TiMo$_{3}$Al$_{2}$C$_{2}$ (space group P3m1); PBEsol; unit cell dimension a: 3.000 Å; lattice constant c: 13.42 Å; D$_{calc}$: 6.571 g cm⁻³; mean nearest-neighbour distance: 2.258 Å; minimum first-shell distance around Mo: 2.098 Å; maximum first-shell Mo–neighbour separation r$_{max}$: 2.102 Å
Cd$_{3}$SeTe$_{2}$ (space group Imm2); PBEsol; unit cell dimension a: 4.502 Å; b: 13.50 Å; lattice constant c: 6.341 Å; D$_{calc}$: 5.786 g cm⁻³; mean nearest-neighbour distance: 2.698 Å
Si$_{4}$C$_{3}$Ge (space group Cm), [100] axis strained uniaxially by -3%; PBEsol; unit cell dimension a: 11.95 Å; b: 3.214 Å; lattice constant c: 5.746 Å; D$_{calc}$: 3.704 g cm⁻³; mean nearest-neighbour distance: 1.944 Å; minimum first-shell distance around Si: 1.872 Å
TaVWN3 (space group Amm2), at 1.5 GPa; r2SCAN; unit cell dimension a: 2.805 Å; b: 2.858 Å; lattice constant c: 14.78 Å; D$_{calc}$: 12.83 g cm⁻³; mean nearest-neighbour distance: 2.148 Å; minimum first-shell distance around Ta: 2.155 Å
Al$_{8}$C$_{3}$Si$_{3}$ (space group Cm); PBE; unit cell dimension a: 18.90 Å; b: 3.156 Å; lattice constant c: 7.516 Å; D$_{calc}$: 2.502 g cm⁻³; mean nearest-neighbour distance: 2.153 Å; conventional unit cell angle β: 95.81 deg
Co$_{4}$B$_{3}$ (space group C2/c), biaxially strained by -1.5% in the (100) plane; PBE; unit cell dimension a: 6.375 Å; b: 4.831 Å; lattice constant c: 7.541 Å; D$_{calc}$: 7.812 g cm⁻³; mean nearest-neighbour distance: 1.952 Å; minimum first-shell distance around B: 1.873 Å
CdHgSSe (space group P3m1), -3% biaxial strain in the (0001) plane; PBEsol; unit cell dimension a: 4.110 Å; lattice constant c: 7.105 Å; D$_{calc}$: 6.773 g cm⁻³; mean nearest-neighbour distance: 2.540 Å; minimum first-shell distance around Cd: 2.511 Å; maximum first-shell Cd–neighbour separation r$_{max}$: 2.596 Å
PtNiSi2 (space group Pmn21), +1.5% uniaxial strain along [010]; PBEsol; unit cell dimension a: 3.473 Å; b: 5.420 Å; lattice constant c: 5.741 Å; D$_{calc}$: 9.525 g cm⁻³; mean nearest-neighbour distance: 2.346 Å; minimum first-shell distance around Ni: 2.344 Å